DFT results

1. a shorted capacitor of tetragonal (P4mm) BaTiO3 (001) between RuO2-ended SrRuO3(001) electrodes, 17 cation planes thick, ending in BaO, cubic perovskite SrRuO3 strained to fit the film, abrupt single-domain model, with La in place of all the outermost cations at its top interface, polarized away from the top interface, reached by spontaneous reversal from the opposite polarity, planes counted from the interface that the polarization points away from: r2SCAN+rVV10 (remark: not checked against measurements) cation–anion polar displacement along the film normal in cation plane 13 0.11 Å, cation–anion polar displacement along the film normal in cation plane 14 0.13 Å, cation–anion polar displacement along the film normal in cation plane 15 0.11 Å, cation–anion polar displacement along the film normal in cation plane 16 0.12 Å, cation–anion polar displacement along the film normal in cation plane 17 0.14 Å
2. short-circuited Pt/BaTiO3/Pt heterostructure (tetragonal P4mm film, all layers (001)-oriented), 16 cation planes thick, ending in TiO2 below and BaO above, fcc Pt strained to fit the film, abrupt single-domain model, polarized toward the top interface, planes counted from the interface that the polarization points away from: r2SCAN+rVV10 (remark: not checked against measurements) cation–anion polar displacement along the film normal in cation plane 13 0.16 Å, cation–anion polar displacement along the film normal in cation plane 14 0.16 Å, cation–anion polar displacement along the film normal in cation plane 15 0.15 Å, cation–anion polar displacement along the film normal in cation plane 16 0.19 Å